Bi4Se3S3 in Pmc21
functional: r²SCAN+rVV10
highest mode slope: 2.1 cm-1/GPa
highest mode Gruneisen parameter: 0.25
least Gruneisen parameter of modes from 50 cm-1: -0.3
bulk modulus: 33 GPa

Heusler Cu2ZrAl in Fm-3m
functional: DFT (r2SCAN)
highest mode slope: 3.6 cm-1/GPa
highest mode Gruneisen parameter: 1.88
least Gruneisen parameter of modes from 50 cm-1: 1.88
bulk modulus: 141 GPa

Ba2FeNbO6 in Fm-3m
functional: r²SCAN+U
highest mode slope: 6.5 cm-1/GPa
highest mode Gruneisen parameter: 1.40
least Gruneisen parameter of modes from 50 cm-1: 0.54
bulk modulus: 165 GPa

Ba2P2S6 in P21/c
functional: r²SCAN+rVV10
highest mode slope: 4.2 cm-1/GPa
highest mode Gruneisen parameter: 0.18
least Gruneisen parameter of modes from 50 cm-1: -0.6
bulk modulus: 26 GPa